Calculated properties

Within r2SCAN, V3PN (space group Cmcm) (remark: not checked against measurements) is found to have a share of the projected density of states at the Fermi level (V s orbitals) of 1 %, a share of the projected density of states at the Fermi level (V p orbitals) of 1 %, a share of the projected density of states at the Fermi level (V d orbitals) of 90 %, a share of the projected density of states at the Fermi level (P p orbitals) of 3 %, a share of the projected density of states at the Fermi level (P d orbitals) of 1 % and a share of the projected density of states at the Fermi level (N p orbitals) of 2 %. The reaction C4H12NOSi* + H2 → C4H13NOSi + H* at a full inhibitor layer of bis(dimethylamino)dimethylsilane (bound by SiMe2(NMe2)2 + H* → SiC4H12N* + C2H7N; 2.0 per nm²) on amorphous TiO2 with 4.1 OH per nm² (1.46 nm² cell, gas at 10 Pa) was studied in transition-state theory on HSE06-D3(BJ)//r2SCAN+rVV10 (remark: r2SCAN+rVV10 missed its lab check on layers' densities and losses; one patch of a glass that a learned potential made; the loss may only thin the layer), where its log10 of the net rate per site in s⁻¹, ignoring competing reactions (150 °C) equals -21.0, its log10 of the net rate per site in s⁻¹, ignoring competing reactions (250 °C) equals -15.2, its log10 of the net rate per site in s⁻¹, ignoring competing reactions (350 °C) equals -11.4 and its log10 of the net rate per site in s⁻¹, ignoring competing reactions (450 °C) equals -9.1. Within a collision-limit estimate on r2SCAN-D4//PBE0-D3(BJ), the gas-phase reaction GeMe3(tBu) → GeMe3 + tBu (remark: not checked against measurements) is found to have a log10 of an upper bound on the high-pressure rate constant in s⁻¹ (200 °C) of -8.8, a log10 of an upper bound on the high-pressure rate constant in s⁻¹ (300 °C) of -3.7 and a log10 of an upper bound on the high-pressure rate constant in s⁻¹ (400 °C) of -0.2. Sc2RuIn (space group P4/mmm) was studied in r2SCAN (remark: not checked against measurements), where its electron-phonon coupling constant λ equals 0.207, its transport electron-phonon coupling constant λ_tr (along a) equals 0.231, its transport electron-phonon coupling constant λ_tr (along c) equals 0.221 and its logarithmic average phonon energy ω_log equals 15.9 meV. Within optB88-vdW//rev-vdW-DF2, zirconium dodecaboride (space group Fm-3m) (remark: not checked against measurements) is found to have an energy of formation of -0.23 eV per atom. Within LAK on r2SCAN geometries, an O atom (neighbours Ga at 1.87 Å (which has 3 O), Zn at 1.92 Å (4 O), Zn at 2.06 Å (4 O), Zn at 2.19 Å (4 O); 2.81 Å from the defect) at an O vacancy (charge +1; the missing O was bonded to 2 Ga and 1 Zn; nearest metals Ga at 1.6 Å, Zn at 2.0 Å, Ga at 2.9 Å, Zn at 3.0 Å and Ga at 3.4 Å) in amorphous Ga-Zn-O with Ga:Zn = 1:5 (remark: not checked against measurements; a learned potential made the glass; this form is never the stable one in HSE06) is found to have an isotropic ¹⁷O hyperfine coupling of -60.5 MHz, a principal ¹⁷O hyperfine value (smallest in size) of -48.0 MHz, a principal ¹⁷O hyperfine value (middle in size) of -48.2 MHz and a principal ¹⁷O hyperfine value (largest in size) of -85.2 MHz. gaseous VCl2(NCO) (name: dichloro(isocyanato)vanadium) was studied in ωB97M-V//ωB97X-D3(BJ) (remark: not checked against measurements), where its adiabatic ionization energy equals 9.20 eV. An O atom (of a hydroxyl; neighbours Zn at 1.96 Å (which has 4 O), Zn at 2.01 Å (4 O); H at 0.967 Å; 0.97 Å from the defect) at interstitial H (charge -1; as a hydroxyl; nearest metals Zn at 2.4 Å, Zn at 2.4 Å, Ga at 2.7 Å, In at 3.0 Å and Zn at 3.4 Å) in amorphous InGaZnO4 of low density (5.24 g/cm³) was studied in r2SCAN (remark: not checked against measurements; a learned potential made the glass; metals trap two of the electrons, and in HSE06 such forms are almost never as stable as charge +1; includes a lasting rearrangement of the glass; without the cell's charged background, about 0.2 eV higher per unit of positive charge; with the core hole its sign may differ), where its initial-state O 1s binding-energy shift (relative to its element's mean in the defect-free film) equals -0.07 eV and its initial-state O 1s binding-energy shift (relative to the same atom without the defect) equals 0.12 eV. Within r2SCAN+rVV10, the ligand transfer F* + Zn(C2H5)2 → C2H5* + ZnF(C2H5), which hands C2H5 to a top Zn atom (originally bonded to 4 F and 1 O) on fluorinated wurtzite ZnO(10-10) with 11.9 F/nm² (1.34 nm² cell) (remark: its electronic state is in doubt; other bonds change too; the saddle may be that of another motion; the surface is metastable, as it has a lower form) is found to have a zero-point correction to the activation barrier (from the adsorbed state) of 0.01 eV. monoclinic (P21/c) Hf0.5Zr0.5O2 with Ga on 12.5% of the cation sites and compensating vacancies on 3.12% of the O sites (clamped to the polar phase's (111) plane at +2% biaxial strain, in its own lowest orientation, one quasi-random Hf14Zr14Ga4O62 cell) was studied in r2SCAN+rVV10, where its volume per cation site equals 33.32 Å³ and its mean in-plane stress (positive if tensile) equals -0.2 GPa. Within PBEsol, the coincidence interface of B20 CoSi(001) with O-terminated α-quartz SiO2(0001) (matched at 8:7 surface cells, rotated by 0°, SiO2 strained by 2.9% and 1.8%) (remark: not checked against measurements; an idealized interface; a lower structure may exist; the partner has distorted; the bare oxygen-rich face may have a lower form; the interface was relaxed in a higher electronic state; its electronic or magnetic state is unsure) is found to have a work of cleaving inside the CoSi, leaving its interfacial layer attached of 4.19 J/m². Within RPBE//rev-vdW-DF2, adsorbed Al(CH3)Cl on Al-terminated θ-CuAl2(001) (remark: the same calculation in rev-vdW-DF2 missed its lab check) is found to have a formation energy (against Al(s), CH4(g), HCl(g) and H2(g)) of -0.96 eV. Within ωB97M-V/C-PCM//B3LYP-D4 with no outer waters and a literature proton hydration energy, the dissociation C3H7NO2 ⇌ C3H6NO2⁻ + H⁺ in water (ligand, in any protonation state: L-alaninate) (remark: the same calculation in ωB97M-V/SMD missed its lab check) is found to have a pKa at 25 °C of 9.8. the elementary step N2* → 2N* on Rh(111) in the presence of 7.9 NH* per nm² (1.01 nm² cell) was studied in harmonic transition-state theory on r2SCAN+rVV10//rev-vdW-DF2 (remark: the same calculation in rev-vdW-DF2 missed its lab check on clean surfaces' barriers; the layer rearranges into a higher form than its reference, and a lower one may exist; the slab's lower magnetic state isn't used), where its log10 of the forward rate constant in s⁻¹ (200 °C) equals -25.2, its log10 of the forward rate constant in s⁻¹ (300 °C) equals -18.7, its log10 of the forward rate constant in s⁻¹ (400 °C) equals -14.2, its log10 of the backward rate constant in s⁻¹ (300 °C, per site at unit coverages) equals -3.7 and its log10 of the reaction probability per collision from the gas (300 °C, if the layer doesn't block it) equals -31.0. An Al atom (bonded to 4 O at 1.70 to 1.85 Å; 4.4 Å from the defect's centre; 1.2 Å into the amorphous Al2O3 from the interface) at interstitial H (charge +1; 0.4 Å into the amorphous Al2O3 from the interface) in a stack of Al2O3 on SiO2 (both amorphous) was studied in HSE06 ΔSCF (remark: atoms' shifts narrowly missed their lab check; one small model of the interface; the frozen core made Al's shifts 12% off in test molecules), where its core-level Al 2p binding-energy shift (relative to the mean line inside the amorphous Al2O3 without the defect) equals 0.70 eV. The reaction O-H* + AlCl3 → O-AlCl2* + HCl (first ligand exchange) on amorphous HfO2 with a surface OH concentration of 6.7 per nm² (1.19 nm² cell) was studied in r2SCAN+rVV10 (remark: this method missed its lab check on barriers; a higher saddle may lie on the way; one patch of a glass that a learned potential made), where its transition-state energy (relative to the separated reactants) equals -1.88 eV and its reverse barrier (from an intermediate) equals 0.55 eV. the gas-phase dissociation Ni(EtCp)H⁻ → Ni(EtCp)⁻ + H was studied in ωB97M-V//ωB97X-D3(BJ) (remark: not checked against measurements; the double hybrid and the other functionals disagree; a ground state's spin is unsure), where its dissociation energy at 0 K equals 3.49 eV. Within HSE06, Si_Ga–H_i in hexagonal gallium nitride (in its lowest form at each charge) (remark: the pair may not be bound; not checked against measurements) is found to have a relaxation volume (charge +2, Fermi level at the valence band top) of 2.8 Å³, a relaxation volume (charge +2, Fermi level at the conduction band bottom) of 15.0 Å³, a slope of the formation energy with tensile biaxial strain in the (001) plane (charge +2, Fermi level at the valence band top) of -60 meV/%, a slope of the formation energy with tensile strain under uniaxial stress along [100] (charge +2, Fermi level at the valence band top, minimum over orientations) of -23 meV/% and a slope of the formation energy with tensile strain under uniaxial stress along [100] (charge +2, Fermi level at the valence band top, maximum over orientations) of -16 meV/%. Within HSE06+rVV10 on r2SCAN+rVV10 geometries, isolated Ag atom on substrate-free 1T-TiS2 single layer with a cross-layer S vacancy pair on nearest-neighbour top and bottom sites (remark: not checked against measurements; the empty opening is metastable) is found to have a barrier to pass through the sheet from where it lands of 1.21 eV. A free-standing 0.64 nm thick (001) film of RhSi (space group Pnma) (8 atomic layers, both faces Si-terminated and cut 0.93 Å above the next Rh layer, 300 K, current along [100]) was studied in PBEsol + non-self-consistent spin-orbit coupling on rescaled r2SCAN geometries (remark: not checked against measurements), where its ballistic conductance per width (Fermi level shifted by -0.2 eV) equals 2.22 G₀/nm, its ballistic conductance per width (Fermi level shifted by -0.1 eV) equals 2.86 G₀/nm, its ballistic conductance per width (Fermi level shifted by +0.1 eV) equals 1.98 G₀/nm and its ballistic conductance per width (Fermi level shifted by +0.2 eV) equals 1.76 G₀/nm. A C atom (bonded to 3 H and N; one of 2 alike) of intact adsorbed SiMe3(NMe2) on O(2×2)/Ru(0001) surface with hcp-site O at 1/4 ML coverage (coverage 0.99 per nm²) was studied in r2SCAN+rVV10, where its shortest bond length C-H equals 1.09 Å, its longest bond length C-H equals 1.10 Å, its bond length C-N equals 1.47 Å and its height above the adsorbate-free surface's top heavy atom equals 2.0 Å. one Pb atom on free-standing graphene with a six-atom hole (one ring) whose 6 rim atoms each carry one H was studied in r2SCAN+rVV10 (remark: this method missed its lab check), where its binding energy (at its deepest site, against the free atom, positive if bound) equals 1.03 eV, its energy relative to the free atom (at the transition state for passing through) equals 0.89 eV, its energy relative to bulk Pb (at its deepest site) equals 2.07 eV, its energy relative to bulk Pb (at the transition state for passing through) equals 4.00 eV, its energy relative to an adatom on the pristine sheet (at its deepest site) equals -0.56 eV and its energy relative to an adatom on the pristine sheet (at the transition state for passing through) equals 1.37 eV. Within r2SCAN with semicore states, a Ga atom (bonded to 5 O at 1.85 to 2.03 Å) in amorphous In-Ga-O with In:Ga = 1:2 (defect-free, quenched sample 2) (remark: such values missed their lab check; a learned potential made the glass; the sign means little, as η is near 1) is found to have a quadrupole coupling C_Q of ⁷¹Ga of 10.0 MHz. the second intermediate in the aqueous cleavage of the Si-O bond of SiF3-OSi(OH)3 (a cluster model of SiO2) by HF2⁻ with NH4⁺ (3 further explicit waters, etchant at 1 mol/L, its parts already together, associative path; at this point: adduct) was studied in B3LYP-D4/C-PCM, where its Si-O distance (bond to the leaving group) equals 1.742 Å.